DFT results

1. Fr$_{2}$NaSbF$_{6}$ in Fm-3m: DFT (r2SCAN) mean electron effective mass 3.70 electron masses
2. Na$_{2}$AgInF$_{6}$ in R3: DFT (r2SCAN) mean electron effective mass 0.55 electron masses
3. CsAg$_{3}$Cd$_{4}$F$_{12}$ in Im-3: DFT (r2SCAN) mean electron effective mass 0.45 electron masses
4. CaMg(TeO$_{3}$)$_{2}$ in C2/c: DFT (r2SCAN) mean electron effective mass 1.90 electron masses
5. K3Pb2US6 in C2/m: r2SCAN+rVV10 mean electron effective mass 5.40 electron masses
6. K$_{2}$NaIrF$_{6}$ in Fm-3m: DFT (r2SCAN) mean electron effective mass 2.10 electron masses
7. CsKNaF3 in P21/m: DFT (r2SCAN) mean electron effective mass 0.52 electron masses
8. KBrF$_{6}$ in R-3m: DFT (r2SCAN) mean electron effective mass 4.50 electron masses
9. CdNp$_{4}$O$_{12}$ in P-1: DFT (r2SCAN) mean electron effective mass 5.40 electron masses
10. InGaN$_{2}$ in Pmc2$_{1}$: DFT (r2SCAN) mean electron effective mass 0.11 electron masses
11. Cs$_{2}$TlNiOF$_{5}$ in I4mm: r2SCAN+U mean electron effective mass 0.65 electron masses
12. Cs$_{3}$Tl$_{3}$VBr$_{8}$ in R-3m: r2SCAN+U+rVV10 mean electron effective mass 0.61 electron masses